DFT results

At the r2SCANh level, rhombohedral Bi8Cd16TaSb7O48 (space group R3) shows a V/N of 13.7 Å3/atom.
According to rev-vdW-DF2, trigonal SiSe2 (space group P-3m1) has a net spin moment of 0.00 Bohr magnetons per atom.
According to r2SCAN+rVV10, monoclinic Nb2Te3 (space group C2/m) (nonmagnetic calculation) has an enthalpy of formation of -0.54 eV/atom.
At the r2SCAN+rVV10 level, AgMgGaTe3 (space group Cc) shows an enthalpy of formation of -0.52 eV/atom.
At the r2SCAN+rVV10 level, Ag2BeSnTe4 (space group I-42m) shows an E_form of the lowest-energy stoichiometric antisite pair of 0.13 eV.
According to DFT-r2SCAN, tetragonal TiCuAl2 (space group P4/mmm) has a bulk modulus B_0 of 127 GPa.
At the DFT-r2SCAN level, monoclinic Cu4ZnGe2S7 (space group Cc) shows a net spin moment of 0.00 Bohr magnetons per atom.
According to DFT-r2SCAN, Ca3Al3NbSi2O14 (space group P321) has a ρ of 3.49 g cm⁻³, an energy relative to the most stable decomposition products of 17 meV/atom and an atomization energy per atom of 6.42 eV/atom.
According to DFT-r2SCAN, alpha-Zn2P2O7 (space group C2/c) has a calculated E_gap of 4.56 eV.
According to DFT-r2SCAN, monoclinic Rb4IrO4 (space group C2/m) has a ρ of 5.15 g cm⁻³, an energy relative to the most stable decomposition products of -85 meV/atom and an atomization energy per atom of 3.73 eV/atom.
According to DFT-r2SCAN, MnAu (space group P4/mmm) has a net spin moment of 0.00 Bohr magnetons per atom.
According to r2SCAN+U, helium in an interstitial position in triclinic Sr11LaFe6Mo6O36 (space group P1) has an interstitial helium binding energy of -1.52 eV, a relaxation volume Ω_rel of an interstitial helium atom of 4.2 Å³ and a change in total magnetic moment of the cell on adding one He atom of 0.00 Bohr magnetons.
According to DFT-r2SCAN, rhombohedral Cr2Se3 (space group R-3) has a modulus of rigidity (G) of 42 GPa and an E of 104 GPa.
According to rev-vdW-DF2, orthorhombic GaAsSe3 (space group Cmc2_1) has an enthalpy of formation of -0.28 eV/atom.
According to DFT-r2SCAN, the (10-14) facet of rhombohedral LiMg2IO6 (space group R3) (remark: may be polar) has a surface energy of 1.28 J/m².
At the DFT-PBEsol level, the (100) facet of monoclinic Cu8Mg4Ge4Te15Cl (space group Cm) shows a surface energy of 0.32 J/m².
At the DFT-HSE06 level, tetragonal Ba3In2O5F2 (space group I4/mmm) shows a calculated lowest direct bandgap of 4.30 eV and a calculated E_g^SOC of 3.22 eV.
At the DFT-r2SCAN level, tetragonal TiVCu (space group P4/nmm) shows a ρ of 6.42 g cm⁻³, an energy relative to the most stable decomposition products of -1 meV/atom, an atomization energy per atom of 4.51 eV/atom and a D(E_F) of 0.82 per eV per atom.
According to r2SCAN+D3, the (110) facet of tetragonal Cd3BeTe4 (space group I-42m) has a semi-local DFT ionization potential (IP) of 5.49 eV and an electron affinity (semilocal DFT) of 3.76 eV.
At the DFT-r2SCAN level, the (010) surface of InGaSnTe (space group Cc) (remark: on (010), next to In and Sn) shows a dissociative adsorption barrier of gas-phase H2 (r2SCAN) of 0.82 eV, a H2 dissociation TS energy (r2SCAN) of 0.82 eV and a r2SCAN final-state (FS) energy of H2 split into neighbouring adsorbates of -0.08 eV.
At the DFT-r2SCAN level, oxygen in an interstitial position in alpha′-Ga2S3 (space group Cc) shows an interstitial oxygen binding energy of 0.41 eV, a relaxation volume Ω_rel of an interstitial oxygen atom of 15.5 Å³ and a change in total magnetic moment of the cell on adding one O atom of 0.00 Bohr magnetons.
At the DFT-r2SCAN level, trigonal Ba8Nb7O24 (space group P3m1) shows a calculated E_gap of 0.00 eV.
At the r2SCAN+rVV10 level, Ba2Sr5B4S13 (space group C2/c) shows a net spin moment of 0.00 Bohr magnetons per atom.
At the band alignment (HSE06, as a correction to r2SCAN+rVV10) level, the (010) facet of monoclinic Ta3O6N (space group Cm) shows a HSE06 limiting barrier height for carriers from GaAs of -0.40 eV, a HSE06 hole injection barrier from GaAs at the lowest-energy surface of 2.32 eV and an electron injection barrier from GaAs at the most stable face (HSE06) of -0.40 eV.